DFT results

Fe3C-type Pt3Si, r²SCAN meta-GGA geometry, axes labelled b, a, c from longest to shortest
functional: LAK
specific Sharvin conductance, (111) plane: 0.258 ×10¹⁵ S/m²

Al2Y (space group Fd-3m), r2SCAN structure
functional: HSE
specific Sharvin conductance, (001) plane: 0.403 ×10¹⁵ S/m²
specific Sharvin conductance, (110) plane: 0.413 ×10¹⁵ S/m²
specific Sharvin conductance, (111) plane: 0.408 ×10¹⁵ S/m²

C40 VSi2, relaxed using the r2SCAN functional
functional: HSE
specific Sharvin conductance, (0001) plane: 0.342 ×10¹⁵ S/m²
specific Sharvin conductance, (10-10) plane: 0.342 ×10¹⁵ S/m²
specific Sharvin conductance, (11-20) plane: 0.352 ×10¹⁵ S/m²
specific Sharvin conductance, (10-11) plane: 0.375 ×10¹⁵ S/m²

full-Heusler Au2ScAl
functional: LAK
remark: not checked against measurements; the lattice has imaginary phonons at 295 K in one or more functionals
specific Sharvin conductance, (001) plane: 0.678 ×10¹⁵ S/m²
specific Sharvin conductance, (110) plane: 0.701 ×10¹⁵ S/m²
specific Sharvin conductance, (111) plane: 0.748 ×10¹⁵ S/m²
orientation-averaged ballistic conductance per unit area: 0.710 ×10¹⁵ S/m²

cubic Laves phase HfW2, relaxed using the r2SCAN functional
functional: HSE
specific Sharvin conductance, (001) plane: 0.416 ×10¹⁵ S/m²
specific Sharvin conductance, (110) plane: 0.428 ×10¹⁵ S/m²
specific Sharvin conductance, (111) plane: 0.429 ×10¹⁵ S/m²

D019 Mg0.25Cd0.75, relaxed using the r2SCAN functional
functional: LAK
specific Sharvin conductance, (0001) plane: 0.525 ×10¹⁵ S/m²
specific Sharvin conductance, (10-10) plane: 0.518 ×10¹⁵ S/m²
specific Sharvin conductance, (11-20) plane: 0.530 ×10¹⁵ S/m²
specific Sharvin conductance, (10-11) plane: 0.544 ×10¹⁵ S/m²

LuRh4B4 (space group P42/nmc), r2SCAN structure
functional: HSE
specific Sharvin conductance, (001) plane: 0.459 ×10¹⁵ S/m²
specific Sharvin conductance, (100) plane: 0.530 ×10¹⁵ S/m²
specific Sharvin conductance, (110) plane: 0.514 ×10¹⁵ S/m²
specific Sharvin conductance, (101) plane: 0.548 ×10¹⁵ S/m²
specific Sharvin conductance, (111) plane: 0.543 ×10¹⁵ S/m²

LuNiC2 (space group Amm2, orthorhombic), crystal structure from r²SCAN, cell edges a, b, c in order of increasing length
functional: r2SCAN + spin-orbit coupling
remark: the lattice has imaginary phonons at 295 K in one or more functionals
specific Sharvin conductance, (111) plane: 0.433 ×10¹⁵ S/m²

A15 V3Ir, relaxed using the r2SCAN functional
functional: r²SCAN
specific Sharvin conductance, (001) plane: 0.537 ×10¹⁵ S/m²
specific Sharvin conductance, (110) plane: 0.533 ×10¹⁵ S/m²
specific Sharvin conductance, (111) plane: 0.550 ×10¹⁵ S/m²

η2-CuAl
functional: RPBE
remark: not checked against measurements
specific Sharvin conductance, (001) plane: 0.616 ×10¹⁵ S/m²
specific Sharvin conductance, (100) plane: 0.553 ×10¹⁵ S/m²
specific Sharvin conductance, (010) plane: 0.629 ×10¹⁵ S/m²
specific Sharvin conductance, (110) plane: 0.629 ×10¹⁵ S/m²
specific Sharvin conductance, (101) plane: 0.583 ×10¹⁵ S/m²
specific Sharvin conductance, (011) plane: 0.661 ×10¹⁵ S/m²

La2Zn3Ge6 (space group Cmcm, orthorhombic), r²SCAN meta-GGA geometry, axes labelled b, a, c from longest to shortest
functional: GGA-PBEsol
specific Sharvin conductance, (111) plane: 0.280 ×10¹⁵ S/m²

NbNiAs (space group Pnma, orthorhombic), r2SCAN-optimized geometry with lattice parameters b < a < c
functional: LAK
specific Sharvin conductance, (001) plane: 0.157 ×10¹⁵ S/m²
specific Sharvin conductance, (100) plane: 0.150 ×10¹⁵ S/m²
specific Sharvin conductance, (010) plane: 0.149 ×10¹⁵ S/m²
specific Sharvin conductance, (110) plane: 0.151 ×10¹⁵ S/m²
specific Sharvin conductance, (101) plane: 0.160 ×10¹⁵ S/m²
specific Sharvin conductance, (011) plane: 0.151 ×10¹⁵ S/m²